Simulation summary

According to ωB97X-D3(BJ), gaseous La(NMe2)2(OH)⁺ (doublet, cation of: bis(dimethylamido)(hydroxo)lanthanum) has a zero-point energy EZP of 4.729 eV.
At the ωB97X-D3(BJ) level, gaseous Cr(CO)4(PF3)⁻ (doublet, anion of: tetracarbonyl(trifluorophosphine)chromium) shows a zero-point energy EZP of 1.196 eV.
According to ωB97X-D3(BJ), gaseous SeH(NiPr2) (name: (diisopropylamido)hydridoselenium) has a zero-point energy EZP of 5.558 eV.
According to ωB97X-D3(BJ), gaseous LaEt3⁻ (doublet, anion of: triethyllanthanum) has a zero-point energy EZP of 5.085 eV.
According to ωB97X-D3(BJ), gaseous LaCl3(PMe3)⁻ (doublet, anion of: trichloro(trimethylphosphine)lanthanum) has a zero-point energy EZP of 3.192 eV.
At the ωB97X-D3(BJ) level, gaseous Nb(tBu)F4 (name: (tert-butyl)tetrafluoroniobium) shows a zero-point energy EZP of 3.562 eV.
According to ωB97X-D3(BJ), gaseous ScH(OiPr)2⁻ (doublet, anion of: hydridodiisopropoxoscandium) has a zero-point energy EZP of 5.427 eV.
At the ωB97X-D3(BJ) level, gaseous SeCl(NHtBu) (name: (tert-butylamido)chloroselenium) shows a zero-point energy EZP of 3.839 eV.
According to ωB97X-D3(BJ), gaseous Zr(GeH3)(NMe2)3 (name: tris(dimethylamido)(germyl)zirconium) has a zero-point energy EZP of 7.322 eV.